Simulation summary

[PBEsol+DMFT] C5FeO5 in C2/c: largest lasting moment of a d shell in the paramagnet = 0.035 μB, largest instantaneous moment of a d shell = 1.498 μB
[HSE06 hybrid DFT] HgSnS (mercury tin sulfide) in Cmcm, at 2 GPa: density of states within about 0.2 eV of the Fermi level = 0.082 states/eV per atom
[DFT (PBEsol)] EuLi4P3 (europium lithium phosphide) in P4/mmm: formation energy = -0.8 eV per atom
[r2SCAN meta-GGA] InGa2BAs4 in R3m: volume = 22 Å³ per atom
[DFT (PBEsol)] BaPtTeO6 in P312 (remark: doubtful): hole mass (harmonic mean over directions) = 4.566 m_e
[HSEsol] intermetallic TaIr3Al2 in P4/mmm: computed band gap = 0.0 eV
[MS-B86bl] intermetallic Ba6Zn2HgIn3 in Immm, +6.75% shear, axes [010] and [100]: density of states within about 0.4 eV of the Fermi level = 0.753 states/eV per atom
[DFT (PBEsol)] Cd2SbCl in R3m: shear modulus (Hill average) = 3.51 GPa, Young's modulus (Hill average) = 10.11 GPa, elastic constant C11 = 47.00 GPa, elastic constant C12 = 43.61 GPa, elastic constant C13 = 16.55 GPa, elastic constant C33 = 30.64 GPa
[HSE06 hybrid DFT] Hf4TiVN4 (hafnium titanium vanadium nitride) in Cm: computed band gap = 0.0 eV
[DFT (PBEsol)] ordered CdBeS0.5Se1.5 in P3m1: elastic constant C13 = 41.98 GPa, elastic constant C33 = 150.0 GPa, elastic constant C44 = 16.12 GPa, Poisson's ratio (Hill average) = 0.338, longitudinal speed of sound in a polycrystal = 4.337 km/s, transverse speed of sound in a polycrystal = 2.147 km/s
[r2SCAN meta-GGA] intermetallic UCoGa5 in P4/mmm, +2% [001] uniaxial strain: lattice constant a = 4.180 Å, lattice constant c = 6.760 Å, density = 9.076 g/cm³, mean distance to the nearest neighbour = 2.599 Å, shortest distance from Co to its first shell of neighbours = 2.457 Å, longest distance from Co to its first shell of neighbours = 2.457 Å; vs experiment: unstrained UCoGa5 (HoCoGa5 type, P4/mmm): a = 4.236, c = 6.728 Å (diffraction); unstrained UCoGa5 (HoGa5Co type, P4/mmm): density 8.88 g/cm³ (single crystal, X-ray density, X-ray diffraction)
[TASK] C4F6 in R-3m, at 6 GPa: computed band gap = 6.8 eV
[r2SCAN meta-GGA] VGaGe (vanadium gallium germanide) in P3_112 (remark: doubtful: it includes the strain energy of another functional's geometry): formation energy = -0.2 eV per atom
[optPBE-vdW] MnCoC2 (manganese cobalt carbide) in Pm: volume = 8 Å³ per atom
[r2SCAN meta-GGA] Rb2ScRuO6 (rubidium scandium ruthenium oxide) in Fm-3m: density of states within about 0.2 eV of the Fermi level = 0.439 states/eV per atom, shear modulus (Hill average) = 84.47 GPa, Young's modulus (Hill average) = 210.9 GPa, elastic constant C11 = 258.6 GPa, elastic constant C12 = 80.35 GPa, elastic constant C44 = 81.50 GPa
[MS-B86bl] SmMnGe (samarium manganese germanide) in P4/nmm: magnetic moment = 2.9 μB per atom